Calculated properties

## Nb2MoCu (space group P4/mmm, No. 123)
GGA-PBEsol results
phonon contribution to the basal-plane electrical resistivity at 300 K: 23.57 micro-ohm cm
phonon-induced electrical resistivity in the c direction at 300 K: 21.96 micro-ohm cm
electron-phonon interaction constant lambda: 0.565
electron mean free path λ (300 K): 4.432 nm

## LaCuAlSi2 (space group I-4m2)
r²SCAN results
phonon contribution to the basal-plane electrical resistivity at 300 K: 39.07 micro-ohm cm
phonon-induced electrical resistivity in the c direction at 300 K: 15.69 micro-ohm cm
electron-phonon interaction constant lambda: 0.523
electron mean free path λ (300 K): 6.019 nm

## LaNiZn4 (space group P-6m2, No. 187)
r²SCAN results
phonon contribution to the basal-plane electrical resistivity at 300 K: 40.38 micro-ohm cm
phonon-induced electrical resistivity in the c direction at 300 K: 27.54 micro-ohm cm
electron-phonon interaction constant lambda: 0.649
electron mean free path λ (300 K): 4.030 nm

## CaZn3Ge (space group P4mm, No. 99)
r²SCAN results
phonon contribution to the basal-plane electrical resistivity at 300 K: 16.85 micro-ohm cm
phonon-induced electrical resistivity in the c direction at 300 K: 15.94 micro-ohm cm
electron-phonon interaction constant lambda: 0.423
electron mean free path λ (300 K): 11.65 nm